First-principles data

r2SCAN+U predicts that FeZnGe2O6 (C2/c) has a G-modulus of 50.7 GPa, a Young's modulus E of 132 GPa, a Poisson's coefficient ν of 0.30, a ρ of 5.32 g/cc, a bulk modulus (K) of 97.6 GPa and a universal anisotropy index A^U of 1.2. r2SCAN predicts that GaZn3Ir2Sr2 (Cm) has a G-modulus of 25.4 GPa, a Young's modulus E of 66.2 GPa, a Poisson's coefficient ν of 0.31, a ρ of 8.06 g/cc, a bulk modulus (K) of 55.2 GPa and a universal anisotropy index A^U of 0.73. r2SCAN predicts that In4Pt2LaSr (Amm2) has a G-modulus of 28.2 GPa, a Young's modulus E of 74.8 GPa, a Poisson's coefficient ν of 0.33, a ρ of 9.25 g/cc, a bulk modulus (K) of 68.5 GPa and a universal anisotropy index A^U of 1.2. r2SCAN gives Zn3Pt2Ca (P6/mmm) a G-modulus of 36.2 GPa, a Young's modulus E of 98.3 GPa, a Poisson's coefficient ν of 0.36, a ρ of 9.86 g/cc, a bulk modulus (K) of 114 GPa and a universal anisotropy index A^U of 0.08.